Within ωB97X-D3(BJ), the homogeneous gas-phase protolytic reaction between GaH2F and H2 producing GaH3 and HF is found to have an activation entropy at 298 K and 1 bar (from separated reactants, singlet path) of -114.9 J/(mol K) and a zero-point contribution to the activation enthalpy (from separated reactants, singlet path) of 11.5 kJ/mol. the gas-phase silylation Co(tmeda)Cl2 + SiH2Cl2 → Co(SiHCl2)(tmeda)Cl + HCl (tmeda: tetramethylethylenediamine) was studied in ωB97X-D3(BJ), where its activation entropy at 298 K and 1 bar (from separated reactants, quartet path) equals -181.4 J/(mol K) and its zero-point contribution to the activation enthalpy (from separated reactants, quartet path) equals -5.2 kJ/mol. the gas-phase protolysis Mo(OH)3Cl2 + H2O → Mo(OH)4Cl + HCl was studied in ωB97X-D3(BJ), where its activation entropy at 298 K and 1 bar (from separated reactants, doublet path) equals -154.8 J/(mol K) and its zero-point contribution to the activation enthalpy (from separated reactants, doublet path) equals -1.1 kJ/mol. Within ωB97X-D3(BJ), CoH(PF3)3 + CH4 → CoH2(CH3)(PF3)3 (gas phase, oxidative addition) is found to have an activation entropy at 298 K and 1 bar (from separated reactants, singlet path) of -146.5 J/(mol K) and a zero-point contribution to the activation enthalpy (from separated reactants, singlet path) of 1.0 kJ/mol. Within ωB97X-D3(BJ), the gas-phase oxidative addition Rh(C2H4)Cp + SiHCl3 → RhH(SiCl3)(C2H4)Cp is found to have an activation entropy at 298 K and 1 bar (from separated reactants, singlet path) of -172.3 J/(mol K) and a zero-point contribution to the activation enthalpy (from separated reactants, singlet path) of 1.8 kJ/mol. Within ωB97X-D3(BJ), the vapor-phase conversion of SiHCl3 and In(CH3)3 into SiHCl2CH3 and In(CH3)2Cl by exchange of ligands is found to have an activation entropy at 298 K and 1 bar (from separated reactants, singlet path) of -197.2 J/(mol K) and a zero-point contribution to the activation enthalpy (from separated reactants, singlet path) of 7.7 kJ/mol. the gas-phase protolysis GeH4 + HBr → GeH3Br + H2 was studied in ωB97X-D3(BJ), where its activation entropy at 298 K and 1 bar (from separated reactants, singlet path) equals -112.0 J/(mol K) and its zero-point contribution to the activation enthalpy (from separated reactants, singlet path) equals 4.4 kJ/mol. the gas-phase ligand exchange MoO2Br2 + SiCl(CH3)3 → MoO2BrCl + SiBr(CH3)3 was studied in ωB97X-D3(BJ), where its activation entropy at 298 K and 1 bar (from separated reactants, singlet path) equals -179.3 J/(mol K) and its zero-point contribution to the activation enthalpy (from separated reactants, singlet path) equals 3.2 kJ/mol.